CaO₄Zn₃(010) surface (Amm2, no. 38), 11.8-Å-thick slab
functional: rSCAN
EA: 3.83 eV

GeNiPtSi (Pmn2₁, no. 31)
functional: r2SCAN
average DOS within approximately ±0.2 eV of the Fermi level: 0.283 states/eV per atom

SSe₃W₂ (Cm, no. 8)
functional: PBE+D3(BJ)
a-axis length: 25.90 Å
lattice constant b: 3.246 Å
lattice parameter c: 5.617 Å
D_calc: 9.170 g/cc
average nearest-neighbor distance: 2.470 Å
∠(a, c) of the conventional cell: 102.4 °

NiAs-type chromium monoantimonide(10-10) surface, 10.4-Å-thick slab
functional: PBE
net spin moment: 1.47 μB per atom

CoNi₂Si₆ (P-3m1, no. 164)
functional: PBEsol
formation enthalpy: -0.53 eV/atom

L12 Pd₃Sn, neutral point defect V_Pd, supercell of 32 atoms, under palladium-rich conditions
functional: PET-OMAD-S (machine-learned potential)
E_f: 1.40 eV

Mo₂S₆W, neutral point defect Mo_W in a sheet, cell size N_atoms = 36
functional: r2SCAN+D3(BJ)
EA: 4.36 eV

Pb2Al3GaO8 (P1)
functional: PBEsol
formation enthalpy: -2.34 eV/atom

AsBrCd₂ (R3m, no. 160), point defect Cu_Cd (3-fold site), 1/14 substitution
functional: HSE06
largest local magnetic moment (spin contribution): 0.220 μ_B

copper indium disulfide(11-20) surface (P3m1, no. 156), 3.9-Å-thick slab
functional: PET-OMat-S (machine-learned potential)
surface formation energy: 0.26 J/m²

CGeSn₂(11-20) surface (R3m, no. 160), 5.9-Å-thick slab
functional: PBE
calculated minimum direct energy gap: 0.432 eV

A-type Y2O3 (P-3m1), (0001) surface, 5.8 Å film
functional: PBEsol
valence band maximum below the vacuum level: 6.40 eV